Task: estimate the r²SCAN+rVV10 result for the band of the C-C stretch of CH3 bonded to C (mixed with the C-C stretch of CH2 bonded to C and Si; one mode per cell) at the reacting site before the step O-H* + O-Si(nPr)Cl2* → (O)2Si(nPr)Cl* + HCl (earlier: Si(nPr)Cl3 binds at O-H and loses Cl as HCl) on a-SiO₂ (4.1 OH/nm²) (computational cell 1.5 nm² in area) (remark: not checked against measurements; one small patch, and a learned potential made the glass).
Answer: IR intensity per cell with the field normal to the surface 0.3 km/mol

Task: estimate the rev-vdW-DF2 result for the band of the rock of CH3 bonded to N (the highest in wavenumber of 3 such; 2 modes per cell) at the reacting site after the step Si-H* + HfCp(NMe2)3 → Si-Hf(C5H5)(NMe2)2* + HNMe2 on H/Si(100)-(2×1) at 1 ML coverage (one H on each dimerized Si) (computational cell 1.2 nm² in area) (remark: not checked against measurements; the product may have lower forms).
Answer: IR intensity per cell with the field normal to the surface 4.4 km/mol

Q: What does rev-vdW-DF2 give for the band of the wag of NH2 bonded to Hf and Si (the 3rd highest in wavenumber of 3 such; one mode per cell) at the reacting site after the step N-H* + HfCl4 → N-HfCl3* + HCl on β-Si₃N₄(0001) surface terminated with 6.0 NH₂ and 6.0 NH per nm² (computational cell 1.5 nm² in area) (remark: not checked against measurements; the product may have lower forms; less sure, as it couples to atoms that were held)?
A: The IR intensity per cell with the field normal to the surface is 12 km/mol.

Q: What does rev-vdW-DF2 give for the band of the Hf-O stretch of OH bonded to two Hf (mixed with the bend of OH bonded to two Hf; the higher in wavenumber of 2 such; one mode per cell) at the reacting site before the step O-H* + O-Hf(OH)3* → (O)2Hf(OH)2* + H2O (earlier: HfCl4 binds at O-H and loses Cl as HCl, then H2O replaces the grafted group's Cl with OH, releasing HCl (three times)) on OH-covered monoclinic HfO₂(1̄11) (2.3 terminal OH nm⁻², 2.3 bridging OH nm⁻²) (computational cell 1.3 nm² in area) (remark: not checked against measurements; less sure, as it couples to atoms that were held)?
A: The IR intensity per cell with the field normal to the surface is 26 km/mol.